DFT results

At the PET-OMat-S (machine-learned potential) level, Ca2MgNAs in P4/mmm shows an elastic constant C44 of 58.91 GPa, a Poisson's ratio (Hill average) of 0.184, a longitudinal speed of sound in a polycrystal of 6.442 km/s, a transverse speed of sound in a polycrystal of 4.007 km/s and an elastic Debye temperature of 488.3 K.
According to PET-OMAD-S (machine-learned potential), Ge3C in R3m has an elastic constant C44 of 49.81 GPa, a Poisson's ratio (Hill average) of 0.273, a Vickers hardness (empirical estimate) of 7.695 GPa, a longitudinal speed of sound in a polycrystal of 5.373 km/s, a transverse speed of sound in a polycrystal of 3.004 km/s and an elastic Debye temperature of 388.0 K.
At the PBEsol level, Ag2ZnPbSe4 in I-4 shows an elastic constant C44 of 20.00 GPa, a Poisson's ratio (Hill average) of 0.380, a longitudinal speed of sound in a polycrystal of 3.394 km/s, a transverse speed of sound in a polycrystal of 1.491 km/s and an elastic Debye temperature of 168.4 K.
According to PET-OMat-S (machine-learned potential), ordered Cd0.75Zn0.25Te in P3m1 has an elastic constant C44 of 12.67 GPa, a Poisson's ratio (Hill average) of 0.322, a longitudinal speed of sound in a polycrystal of 3.172 km/s, a transverse speed of sound in a polycrystal of 1.627 km/s and an elastic Debye temperature of 166.4 K.